Within r2SCAN+rVV10, the reaction Hf-O + H2 → Hf-H + H-O of one molecule with one Hf-O bond in non-crystalline Hf2Si2O5N2 (at one 2.33 Å bond picked as typical, with the attacked Hf bonded to 5 O and 2 N, and the leaving O to 1 Si and 2 Hf at angles of 87° and 108° to the bond) (remark: barely checked against measurements; a learned potential made the glass; probably about 0.2 eV too low, to judge by coupled cluster on molecules; the search is unsure in glasses with a metal; includes the molecule's move from another atom, where it may react more easily; the attacked bond doesn't fully break) is found to have an Ea (from the molecule's lowest state next to the bond) of 1.37 eV.

One impact of a neutral 50 eV Ar atom on initially adsorbate-free p(2×2) asymmetric-dimer Si(100) slab with F added at an areal density of 13.5 nm⁻² (incident at 55° from the normal, on a line that passes 1.98 Å from F 1.0 Å above the top and 0.81 Å from F 0.9 Å above the top, slab at 0 K, depths below the host's highest atom, negative above it) was studied in r2SCAN molecular dynamics (remark: one trajectory, not a mean), where its kinetic energy of the projectile at t = 0.8 fs equals 50.02 eV, its kinetic energy of the projectile at t = 5 fs equals 49.96 eV, its kinetic energy of the projectile at t = 9.2 fs equals 49.64 eV, its kinetic energy of the projectile at t = 13.4 fs equals 48.90 eV, its kinetic energy of the projectile at t = 17.7 fs equals 48.53 eV and its kinetic energy of the projectile at t = 21.9 fs equals 48.50 eV.

In vacancy close to the In0.5Ga0.5As(110)/Al2O3 interface (2.6 Å into the In0.5Ga0.5As from interface 2, the lower (110) face of In0.5Ga0.5As against Al2O3, at a site bonded to 4 As) was studied in DFT-HSE06 (remark: one site in one model; one charge is only metastable; includes a wider rearrangement of the stack; the carrier is trapped on other atoms nearby; the defect moves or rebonds away from this site; not converged with the cell's size; a charge may be bound only by the small cell; an unsure charge correction; this method missed its lab check), where its trap energy ET − EV for the -2/-3 transition, with respect to the In0.5Ga0.5As valence band equals 0.57 eV, its trap level (-2/-3) below EC of In0.5Ga0.5As equals -0.05 eV, its (-2/-3) charge transition level above the VBM of amorphous Al2O3 equals 3.87 eV and its EC − Et (-2/-3, a-Al2O3) equals 1.57 eV.

Within optB88-vdW//rev-vdW-DF2, the decomposition of surface-bound HCOOH to surface-bound CHOH and O on Rh(211) with 5.6 coadsorbed Cl atoms per nm² (1.07 nm² cell) (remark: the same calculation in rev-vdW-DF2 missed its lab check on clean surfaces' barriers; the barrier may be too high, as the path starts above the reactants' lowest state) is found to have an energy barrier for the surface reaction from the adsorbed initial state of 1.65 eV, an activation energy of the reverse reaction from the separately adsorbed products of 0.77 eV, a TS energy vs. gas-phase reactant of 1.00 eV and a difference in gas-referenced transition-state energy between the covered and clean surfaces (covered − clean) of 1.12 eV.

A defect pair of Lu substituting for Hf and Zr substituting for Hf in monoclinic HfO2 (space group P2_1/c) (charge -1, atom: Lu with 7 O at 2.15 to 2.33 Å, part of the defect) was studied in HSE06 ΔSCF on r2SCAN geometries (remark: such values missed their lab check, which had only other elements), where its Lu 4d binding energy minus that of lutetium substituting for hafnium in charge state -1 equals 0.03 eV.

The ligand transfer O* + SO2Cl2 → O-SO2Cl* + Cl*, which hands Cl to a top Y atom (originally bonded to 5 O) on bare (111) facet of bixbyite-structured Y2O3 (1.94 nm² cell) was studied in rev-vdW-DF2//r2SCAN+rVV10 (remark: not checked against measurements), where its adsorption energy E_ads prior to reaction, with negative values for exothermic adsorption equals -0.88 eV and its reaction energy relative to the separated reactants equals -1.90 eV.

Within DD-PBE0 on HSE06 geometries, vanadium substituting for Al in wurtzite AlN (charge -1, spin 3/2, about C1 symmetry, nucleus: Al with 4 N at 1.84 to 1.91 Å, 3.14 Å from the atom with the most spin) (remark: the isotropic part lacks core polarization) is found to have an a_iso(²⁷Al) of 5.46 MHz and a b(²⁷Al) = (A∥ − A_iso)/2 of 0.48 MHz.

Co_4 on α-cristobalite SiO2(101) with 4.9 Cl/nm² (lowest form found, unreacted with the surface) was studied in rev-vdW-DF2 (remark: the same calculation in r2SCAN+rVV10 missed its lab check; an atom lies within the surface; may include a change of the surface itself; includes the cost of raising sunken adatoms to the surface; a lower flat form between the capping groups may have been missed; a much lower form may have been missed; rests on an intact structure that is metastable against reacting with the surface; the flat form may be barely stable, or a saddle), where its cluster binding energy per atom vs. separated adatoms on the surface (positive = bound) equals 1.37 eV and its adatom detachment energy (one atom, final state an isolated adatom) equals 2.29 eV.

Within rev-vdW-DF2, interstitial H in the subsurface of Co/Si-terminated CoSi2(110) (the most weakly bound atom of an adsorbed layer of 9.9 H atoms/nm² (8 per cell), with the others left on the surface, most stable site up to 2.15 Å deep) is found to have a H vib. freq. (fixed host, min. of 3 modes) of 548 1/cm, a median of the three hydrogen vibration frequencies in the rigid-lattice approximation of 772 1/cm and a ν_max(H) (highest of 3 modes, fixed host) of 1430 1/cm.

An O atom (bonded to 2 Ga and 1 Zn; 3.84 Å from the defect) at interstitial H (charge +1; as a hydroxyl; nearest metals Zn at 2.3 Å, Zn at 2.4 Å, Zn at 2.8 Å, Zn at 2.9 Å and In at 2.9 Å) in amorphous oxide with a metal composition of In:Ga:Zn = 1:3:6 was studied in DFT-r2SCAN (remark: not checked against measurements; a learned potential made the glass; without the cell's charged background, about 0.2 eV higher per unit of positive charge; with the core hole its sign may differ), where its ΔEB(O 1s, initial state) with respect to the pristine-film O average equals 0.45 eV and its O 1s binding energy shift in the initial-state approximation, relative to the same atom without the defect equals 0.14 eV.

Within DFT-r2SCAN, an O atom (bonded to 4 Zn; 3.70 Å from the defect) at an O vacancy with one H 3.7 Å away (charge +1; as H on metal; the missing O was bonded to 3 In and 2 Zn; the metals nearest to the vacant site are Zn at 2.2 Å, In at 2.2 Å, In at 2.3 Å, In at 2.5 Å and Zn at 2.5 Å) in amorphous oxide with a metal composition of In:Ga:Zn = 2:1:3 (remark: such values missed their lab check; a learned potential made the glass; the sign means little, as η is near 1) is found to have a ¹⁷O C_Q of -1.86 MHz and an electric field gradient asymmetry parameter of 0.97.

La-doped polar orthorhombic HfO2 (Pca2₁) with La on 12.5% of cation sites and charge-compensating vacancies on 3.12% of O sites (clamped to the polar phase's (111) plane at 0% biaxial strain, in its own lowest orientation, one quasi-random Hf28La4O62 cell) was studied in DFT-PBEsol (remark: not checked against measurements), where its smallest pseudocubic lattice constant equals 5.101 Å, its middle pseudocubic lattice parameter equals 5.142 Å and its long-axis lattice parameter of the pseudocubic cell equals 5.250 Å.

Si hopping along the Ir/TiN coincidence interface (Ir(111) ∥ TiN(111), N-terminated) (matched at 16:13 surface cells, rotated by 13.9°, TiN strained by 0.8% and 0.8%) was studied in DFT-PBEsol (remark: the same calculation in r2SCAN missed its lab check; an idealized interface), where its Q ∥ [-101] (incl. any defect formation) equals 1.62 eV, its Q ∥ [1-21] (incl. any defect formation) equals 1.62 eV, its activation energy difference relative to bulk diffusion, along the easiest direction equals -1.98 eV and its lowest grain-boundary diffusion activation energy relative to bulk, including the segregation energy equals -3.32 eV.

extra O atom at an interstitial site near the amorphous Al2O3/amorphous In3GaZn2O8 interface (7.3 Å into the amorphous In3GaZn2O8 from interface 2, bonded to 1 In + 1 O + 1 Zn at charge +2, bonded to 2 In + 2 Zn at charge -2) was studied in DFT-r2SCAN (remark: one site in one model; a metastable level in HSE06; the glass itself may hold the carrier; the same calculation in HSE06 missed its lab check), where its (+1/0) charge transition level above the VBM of amorphous In3GaZn2O8 equals 0.29 eV, its (0/-1) charge transition level above the VBM of amorphous In3GaZn2O8 equals 0.82 eV and its (-1/-2) charge transition level above the VBM of amorphous In3GaZn2O8 equals 0.68 eV.

Within RPBE//rev-vdW-DF2, HCOOH* decomposition into HCO* and OH* on the Ru(10-15) surface carrying 1.2 chd per nm² (1.69 nm² cell, chd: 1,3-cyclohexadiene) (remark: not checked against measurements) is found to have a reaction energy at infinite separation of the adsorbed species of -0.30 eV.

the fcc Cu(111)/N-terminated rocksalt TaN(111)/fcc Cu(111) heterostructure with a TaN thickness of 7 atomic planes (listed from the bottom up, matched at 13:9:13 surface cells, strained by up to 1.5%, each crystal's close-packed rows turned from the last one's by 14° then 14°, the two leads aligned) was studied in DFT-r2SCAN (remark: an idealized interface; a layer is distorted or partly rebuilt), where its d_int (lower Cu to TaN) equals 2.85 Å, its closest Cu-N approach between the lower Cu and the TaN equals 3.00 Å and its closest Cu-Ta approach between the lower Cu and the TaN equals 2.54 Å.

Within LAK with a full core hole on r2SCAN geometries, an O atom (neighbours Ga at 1.81 Å (which has 4 O), Ga at 1.92 Å (6 O), Ga at 1.94 Å (5 O)) in amorphous oxide with a metal composition of In:Ga:Zn = 1:4:1 (defect-free, quenched sample 4, 1 eV broadening, energy scale calibrated to ZnO's measured peak) (remark: not checked against measurements; a learned potential made the glass) is found to have an oxygen K-edge photoabsorption cross section at peak 1 of 2 of 1.47 Mb and an O K-edge absorption cross section at the 2nd of 2 peaks of 0.62 Mb.

Within rev-vdW-DF2//r2SCAN+rVV10, O3 on clean β-Si3N4(10-10) (coverage 0.76 per nm², intact) (remark: not checked against measurements; a bond of the surface opens) is found to have a binding energy to the surface (negative if bound) of -6.25 eV.

Within r2SCAN+rVV10, HNMe2 adsorbed on fluorinated α-Al2O3(1-102), with 8.2 terminal F and 8.2 bridging F per nm² (coverage 0.82 per nm², intact) (remark: not checked against measurements; the surface is metastable, as it has a lower form; a bond of the surface opens) is found to have a binding energy to the surface (negative if bound) of -2.29 eV.

Within r2SCAN ΔSCF, a defect pair of Cl substituting for C and Ga substituting for Si in 4H-SiC (4H polytype, charge -2, on the C site with 4 Si at 1.88 to 1.90 Å and the Si site with 4 C at 1.88 to 1.89 Å, atom: Si with 3 C at 1.85 to 1.86 Å and 3 Si at 2.48 to 2.49 Å, 2.6 Å from the defect) (remark: such values missed their lab check; the frozen core may make Si's shifts 10 to 20% too large) is found to have a silicon 2p core-electron binding energy minus its value at the same site in the defect-free lattice of -1.71 eV, a Si 2p XPS chemical shift vs. the mean of all silicon sites in the defect-free crystal of -1.69 eV, an initial-state component of the silicon 2p XPS chemical shift, referenced to the same crystallographic site in the defect-free host of -1.29 eV and a final-state contribution to the Si 2p core-level shift relative to the same site in the perfect crystal of -0.42 eV.

Within rev-vdW-DF2, the reaction SiH3CH3* → SiH2CH3* + H* on Si-terminated NbSi2(10-12) precovered with 7.8 CH3 per nm² (1.53 nm² cell) (remark: this method missed its lab check on clean surfaces' barriers; the barrier may be far too high, as the path may not begin at the reactant's lowest pose; the surface itself rearranges; the layer rearranges into a higher form than its reference, and a lower one may exist; may include a further rebuilding of the surface; it binds differently on the clean surface) is found to have a difference in gas-referenced transition-state energy between the covered and clean surfaces (covered − clean) of 0.91 eV.

Within r2SCAN with half a core hole, an O atom (neighbours Ga at 1.84 Å (which has 4 O), Zn at 2.04 Å (5 O), Zn at 2.17 Å (4 O), In at 2.22 Å (4 O); 2.71 Å from the defect) at an O vacancy (charge 0; the missing O was bonded to 2 In and 2 Zn; nearest metals In at 1.6 Å, In at 1.8 Å, Zn at 2.3 Å, Zn at 2.5 Å and Zn at 3.2 Å) in amorphous oxide with a metal composition of In:Ga:Zn = 3:1:1 (1 eV broadening, energy scale calibrated to ZnO's measured peak) (remark: such values missed their lab check; a learned potential made the glass; includes a lasting rearrangement of the glass) is found to have a rising-edge energy at 0.25 Mb in the O K-edge absorption spectrum of 531.48 eV, an intensity-weighted mean energy of the O K-edge absorption (528–548 eV) of 538.77 eV, a photon energy of the 1st of 3 absorption maxima at the oxygen K edge of 534.8 eV, an O K-edge absorption peak energy (2nd of 3 peaks) of 539.5 eV and a hν at O K-edge XAS peak 3 of 3 of 542.4 eV.

Hf substituting for Pb in rock-salt PbSe was studied in r2SCAN+rVV10, where its Q_Bader(Hf), q = +2 equals 2.10 e.

Within rev-vdW-DF2//r2SCAN+rVV10, ClF3 on unpassivated In0.5Ga0.5As(110) (coverage 0.69 per nm², intact) (remark: the same calculation in r2SCAN+rVV10 missed its lab check; partly dissociated, with a bond stretched by over 18%; the alloy is an ordered stand-in; at best metastable, as a reacted form is lower in r2SCAN+rVV10) is found to have a binding energy to the surface (negative if bound) of -1.58 eV.

wurtzite AlN co-doped with 25% Mg and 25% Hf on the cation sublattice, with the dopants restricted to every other basal plane (stress-free, Al24Mg12Hf12N48 cell, uniform polarization reversal through the layered hexagonal structure) was studied in HSE06 on r2SCAN+rVV10 geometries (remark: not checked against measurements), where its switching barrier Eb equals 44.2 meV per formula unit.

the gas-phase oxidative addition CuCp + SiH2Cl2 → CuH(SiHCl2)Cp was studied in transition-state theory with Eckart tunneling on PBE0-D3(BJ)//ωB97X-D3(BJ) (remark: the same calculation in ωB97M-V missed its lab check on rates; part of the path wasn't followed, so the barrier may be higher; needs a change of spin, so may be far slower; may be far slower at low pressure; a path in another spin may be far faster), where its log10 of the high-pressure-limit rate constant (cm³ molecule⁻¹ s⁻¹) for the triplet pathway at 100 °C equals -32.5, its log10 of the high-pressure-limit rate constant (cm³ molecule⁻¹ s⁻¹) for the triplet pathway at 200 °C equals -28.4, its log10 of the high-pressure-limit rate constant (cm³ molecule⁻¹ s⁻¹) for the triplet pathway at 300 °C equals -25.7 and its log10 of the high-pressure-limit rate constant (cm³ molecule⁻¹ s⁻¹) for the triplet pathway at 400 °C equals -23.7.

Br_i diffusion in cubic intermetallic IrAl (space group Pm-3m) (under 1 bar each of HBr and H2, as if the solution stayed dilute and no compound formed) was studied in r2SCAN + harmonic transition-state theory (remark: not checked against measurements; the real crystal is probably full of vacancies, unlike this ideal one; the small cell strains the interstitial, raising its energy; the small cell strains the saddle, raising its energy), where its common logarithm of the permeability coefficient in atoms per metre per second at 100 °C equals -155.2, its common logarithm of the permeability coefficient in atoms per metre per second at 400 °C equals -78.5 and its common logarithm of the permeability coefficient in atoms per metre per second at 800 °C equals -42.9.

Within RPBE on r2SCAN geometries, Co_i diffusion in hexagonal Pd2Si (palladium silicide) (space group P-62m) (remark: not checked against measurements; the whole cell distorts, so it may depend on the cell's size) is found to have a migration barrier in all three dimensions of 1.47 eV and a highest saddle-point energy along the Co diffusion path relative to bulk Co of 2.45 eV.

Within DD-PBE0 on HSE06 geometries, a defect pair of Ca substituting for Ga and Fe substituting for Ga in beta-Ga2O3 (charge -1, spin 5/2, on the Ga site with 6 O at a mean 2.00 Å and the Ga site with 6 O at a mean 2.00 Å, about C1 symmetry, nucleus: Fe with 6 O at 1.88 to 2.13 Å, part of the defect and with the most spin) (remark: transition-metal guests' couplings missed their lab check; the orbital term is left out, and may be large) is found to have an isotropic component of the ⁵⁷Fe A tensor of -21.1 MHz and an axial component T of the ⁵⁷Fe hyperfine tensor (A∥ = a_iso + 2T) of 0.07 MHz.

(Zn, Zr) co-doped layered hexagonal AlN with 16.7% Zn and 16.7% Zr on the cation sites, layers held flat (clamped to the wurtzite phase's (0001) plane at +1% biaxial strain, one quasi-random Al32Zn8Zr8N48 cell) was studied in r2SCAN+rVV10, where its volume per cation equals 20.99 Å3, its c-to-a ratio equals 1.408 and its average biaxial film stress σf (compressive negative) equals -18.0 GPa.

Within RPBE, vanadium at the Σ3 (112)[1-10] symmetric tilt grain boundary in fcc copper (one solute atom per 0.63 nm²) (remark: only its sign in r2SCAN was checked against measurements) is found to have a change in Griffith work of interfacial separation per solute atom (Rice-Wang, negative if embrittling), solute at the energetically preferred site on either fracture surface of 0.04 eV.

A defect pair of Mg substituting for Ga and O substituting for As in ZB GaAs (charge 0, Cs symmetry, atom: the defect's O, with 2 Ga and 1 Mg as neighbours) was studied in DFT-r2SCAN, where its on-site force constant along the stiffest axis (all other atoms fixed) equals 11.2 eV/Å², its second-largest eigenvalue of the single-atom Hessian (all other atoms frozen) equals 11.1 eV/Å² and its minimum principal value of the onsite force-constant tensor Φii (all other atoms clamped) equals 3.65 eV/Å².